Simulation summary

| Formula | Symmetry | System | Theory | Remark | Result |
|---|---|---|---|---|---|
| molybdenum (Mo) | - | (110) surface plane, 17.9 Å film | PBEsol | - | near-Fermi-level density of states (DOS, window half-width ≈ 0.2 eV) 0.780 states/eV per atom |
| ZrTiN2 | P4/mmm | - | WC | - | near-Fermi-level density of states (DOS, window half-width ≈ 0.2 eV) 0.402 states/eV per atom; average Fermi velocity 7.559 10⁵ m/s |
| L12 Fe3Pt | - | (111) surface plane, 8.6 Å film | PW91 | - | near-Fermi-level density of states (DOS, window half-width ≈ 0.2 eV) 1.246 states/eV per atom; electron spin polarization in an energy window around E_F -72.54 %; highest spin moment of any atom 2.817 μB |
| ZrCuSiAs | P4/nmm | (100) surface plane, 3.6 Å film | PBE | - | near-Fermi-level density of states (DOS, window half-width ≈ 0.2 eV) 0.674 states/eV per atom |
| tetragonal lanthanum dicarbide | - | (001) surface plane, 13.1 Å film | PBE+D3(BJ) | - | near-Fermi-level density of states (DOS, window half-width ≈ 0.2 eV) 0.332 states/eV per atom |
| Zn3SiSe | P3m1 | 2D form, 2 layers | r²SCAN+D3(BJ) | - | near-Fermi-level density of states (DOS, window half-width ≈ 0.2 eV) 0.184 states/eV per atom |
| Ni2In-type MnNiGe | - | (11-20) surface plane, 6.1 Å film | PBE | - | near-Fermi-level density of states (DOS, window half-width ≈ 0.2 eV) 0.840 states/eV per atom; electron spin polarization in an energy window around E_F -17.01 %; highest spin moment of any atom 3.199 μB |
| LaRhGe3 | I4mm | (100) surface, 8.9 Å film | r2SCAN | - | near-Fermi-level density of states (DOS, window half-width ≈ 0.2 eV) 0.468 states/eV per atom |
| manganese(II) selenide (MnSe) | Fm-3m | (001) surface plane, 10.5 Å film | PBEsol | not the ground state | near-Fermi-level density of states (DOS, window half-width ≈ 0.2 eV) 0.591 states/eV per atom; electron spin polarization in an energy window around E_F -15.24 %; highest spin moment of any atom 4.011 μB |
| rock-salt yttrium antimonide | Fm-3m | - | WC | - | near-Fermi-level density of states (DOS, window half-width ≈ 0.2 eV) 0.147 states/eV per atom |
| V3Si4As2 | C222 | (001) surface plane, 19.3 Å film | LDA | - | near-Fermi-level density of states (DOS, window half-width ≈ 0.2 eV) 0.514 states/eV per atom |
| HfZrNbTe6 | Cm | 2D form, 2 layers | r²SCAN+rVV10 | - | near-Fermi-level density of states (DOS, window half-width ≈ 0.2 eV) 0.457 states/eV per atom |
| AuGa2 | Fm-3m | (111) surface, 14.1 Å film | PBE | - | near-Fermi-level density of states (DOS, window half-width ≈ 0.2 eV) 0.369 states/eV per atom |
| SrAl4 | - | (100) film, about 11 Å thick, with In for the outermost Al | PBEsol | - | near-Fermi-level density of states (DOS, window half-width ≈ 0.2 eV) 0.293 states/eV per atom |
| L12 Ni3Mn | Pm-3m | (111) surface plane, 4.0 Å film | PBEsol | - | near-Fermi-level density of states (DOS, window half-width ≈ 0.2 eV) 1.188 states/eV per atom; electron spin polarization in an energy window around E_F -50.73 %; highest spin moment of any atom 3.476 μB |
| PtAgCu2 | Pmm2 | (110) surface plane, 6.6 Å film | WC | doubtful | near-Fermi-level density of states (DOS, window half-width ≈ 0.2 eV) 0.372 states/eV per atom |
| Pt2GeSi | P21/m | (010) surface plane, 5.5 Å film | PBEsol | - | near-Fermi-level density of states (DOS, window half-width ≈ 0.2 eV) 0.463 states/eV per atom |
| Ni2AuBi | Fm-3m | - | PBE | - | near-Fermi-level density of states (DOS, window half-width ≈ 0.2 eV) 0.537 states/eV per atom; average Fermi velocity 5.317 10⁵ m/s |
| SrCu2Sb2 | P4/nmm | (100) surface plane, 4.5 Å film | PBEsol | - | near-Fermi-level density of states (DOS, window half-width ≈ 0.2 eV) 0.438 states/eV per atom |
| S-MgCuAl2 | - | (001) surface plane, 10.6 Å film | PBE | - | near-Fermi-level density of states (DOS, window half-width ≈ 0.2 eV) 0.458 states/eV per atom |
| TiAl4 | Immm | - | LDA | - | near-Fermi-level density of states (DOS, window half-width ≈ 0.2 eV) 0.671 states/eV per atom |
| PdSe2 | Pa-3 | (010) surface, 6.3 Å film | PBEsol | - | near-Fermi-level density of states (DOS, window half-width ≈ 0.2 eV) 0.264 states/eV per atom |
| Cu2As | P4/nmm | (100) surface plane, 5.6 Å film | PBEsol | - | near-Fermi-level density of states (DOS, window half-width ≈ 0.2 eV) 0.512 states/eV per atom |
| FeCoNi | Imm2 | (010) surface plane, 3.5 Å film | PBEsol | - | near-Fermi-level density of states (DOS, window half-width ≈ 0.2 eV) 1.508 states/eV per atom; electron spin polarization in an energy window around E_F -79.59 %; highest spin moment of any atom 2.784 μB |